Simulation summary

3C-carborundum [#216], pair made of a vacant Si site and an O-for-C substitution, 3C polytype, charge +1, spin 3/2, about C3v symmetry | DFT-HSE06 (remark: such values missed their lab check; a state with opposed spins is lower; not HSE06's ground state; not corrected for spin contamination) | spin-spin contribution to the zero-field splitting D: 1432 MHz | magnitude of the transverse zero-field splitting from dipolar spin-spin coupling alone: 0.00 MHz